First-principles data

formula & case & method & remark & F 1s core-level binding energy (CLBE, from the surface's pre-adsorption vacuum level, aligned to one measured peak) [eV] \\
\hline
bare monoclinic HfO2(001) & F atom (bonded to C, and to Hf of the surface; F-C 1.48 Å, F-surface Hf 2.35 Å) of intact adsorbed hexafluorobutadiene, coverage 0.95 per nm² & PBEsol ΔSCF on r2SCAN+rVV10 geometries & its lab check passed, but had no case like this; the surface is metastable, as it has a lower form; at best metastable, as a reacted form is lower; a bond of the surface opens & 692.39 \\
Si0.5Ge0.5(100)-(2×1), with one Cl on each dimer atom & F atom (bonded to Si of the surface; F-surface Si 1.61 Å) of reacted F2 (split into 2 × F (on Si)), coverage 0.82 per nm² & r2SCAN ΔSCF on r2SCAN+rVV10 geometries & one random arrangement of the alloy; other products may be lower & 691.19 \\
bare MgO(100) & F atom (in C4F5; bonded to C; F-C 1.31 Å; one of 2 alike) of reacted hexafluorobutadiene (split into C4F5 (on Mg and O) and F (on Mg)), coverage 0.71 per nm² & HSE06 ΔSCF on r2SCAN+rVV10 geometries & its lab check passed, but had no case like this; other products may be lower & 693.21 \\